Computed values

Nb4TiCN4 [R3m] / DFT-r2SCAN / cell parameter a 3.097 Å / cell length c 38.35 Å / D$_{calc}$ 7.625 g/cm^3 / mean nearest-neighbor separation 2.174 Å / shortest Nb nearest-neighbour distance 2.166 Å / largest Nb–ligand distance in the first coordination shell 2.263 Å
Ni$_4$N [Pm$\bar{3}$m] / DFT-r2SCAN / electronic DOS in a window of about ±0.2 eV centered on the Fermi energy 1.382 states/eV per atom / spin polarisation in the vicinity of the Fermi level -69.50 % / highest spin magnetic moment among all atomic sites 0.812 Bohr magnetons
Na$_2$VGeO$_5$ [P4/nmm] / DFT-r2SCAN / magnetization M 0.11 Bohr magnetons per atom
HfSeTe, freestanding sheet / PW91 (remark: doubtful) / conduction band minimum below the vacuum level 5.26 eV